DFT results

| compound | case | theory | remark | magnitude of the negative IR difference peak per cell, as the intensity of one line of equal height [km/mol] |
|---|---|---|---|---|
| α-cristobalite SiO2(101) with 4.9 single silanols per nm² | loss peak (mostly the O-H stretch of weakly hydrogen-bonded OH bonded to Si; the lower in wavenumber of 2 such) in the infrared difference spectrum (after less before, reacting groups only, field normal to the surface, 20 cm-1 line width) of the step Hf-O-H* + HfCl4 → Hf-O-HfCl3* + HCl (earlier: HfCl4 binds at O-H and loses Cl as HCl, then H2O replaces the grafted group's Cl with OH, releasing HCl (three times)), 1.6 nm² cell | r2SCAN+rVV10 | not checked against measurements; the product may have lower forms | 7.9 |
| H/Si(110) (H-capped everywhere but the reacting site) | loss peak (mostly the Si-H stretch of SiH bonded to Ge and two Si) in the infrared difference spectrum (after less before, reacting groups only, field normal to the surface, 20 cm-1 line width) of the step SiH2Cl* → SiH* + HCl(g) (at two bonded surface atoms (Ge-SiH2Cl and Ge-H)), 1.3 nm² cell | r2SCAN+rVV10 | not checked against measurements; this method's intensities are noisy on Si and Ge, and weak ones by twofold or more; the product may have lower forms | 5.5 |